PBEsol run on (110) AlPtCoMn surface in F-43m, 4.2 Å thick film finished: γ_surf = 2.1 J/m²
r2SCAN+D4 run on (100) Ac2MgO4 surface in I4/mmm, 9.8 Å thick film finished: γ_surf = 1.4 J/m²
PET-OMat-S (machine-learned potential) run on hexagonal Ga2S3, tellurium substitutional on sulfur (TeS) (site 3 of 3), 1 in every 18 substituted finished: substitutional energy = 0.9 eV
r2SCAN run on Co2Y3, (0001) slab, thickness ≈ 12 Å finished: mean density of states in a window of roughly ±0.2 eV centred on EF = 0.738 states/eV per atom
PBEsol run on Cu3Rh in I4/mmm, iron substitutional on copper (FeCu) (site 1 of 2), 1 in every 24 substituted finished: mean density of states in a window of roughly ±0.4 eV centred on EF = 0.801 states/eV per atom, spin polarisation of the electronic states near the Fermi level = -9.85 %, total spin magnetic moment of the cell = 4.868 μB, maximum atom-resolved spin moment = 3.027 μB
MACE-MPA-0 (machine-learned potential) run on Cd2MgZnO4 in P1 finished: incompressibility = 102 GPa
SCAN run on KH8N3 in C2221 finished: calculated largest energy gap near the Fermi level = 2.877 eV, calculated E_gap (HOMO-LUMO) = 2.877 eV
r2SCAN run on Ti5Hf5Ge6 in Amm2, neutral hafnium vacancy (VHf) (next to 5 Ge, 6 Hf and 4 Ti), supercell of 32 atoms finished: mean outward relaxation of the nearest neighbours around the defect = -0.025 angstrom, max. displacement of host atoms = 0.142 angstrom